{"formula": "OH-terminated α-cristobalite SiO2(101) with 4.9 single Si-OH groups per nm²", "case": "band of the rock of CH3 bonded to C (mixed with the rock of CH2 bonded to C and O; the 3rd highest in wavenumber of 3 such; one mode per cell) at the reacting site after the step O-H* + SiMe3(OEt) → O-SiMe2(OEt)* + CH4, 1.6 nm² cell", "xc": "r2SCAN+rVV10", "remark": "not checked against measurements; the product may have lower forms", "infrared intensity (per cell, field normal to the surface) [km/mol]": 0.7}